Computed values

LAK on r2SCAN geometries predicts that an In atom (bonded to 4 O; 2.66 Å from the defect) at interstitial H (charge +1; as a hydroxyl; nearest metals Ga at 2.4 Å, In at 2.7 Å, Ga at 2.8 Å, Zn at 2.9 Å and In at 3.5 Å) in a-InGaZnO$_{4}$ at a low density of 5.53 g/cm³ (remark: such values missed their lab check, which had only other elements; a learned potential made the glass) has a C_Q (e²qQ/h) of ¹¹⁵In of 237 MHz.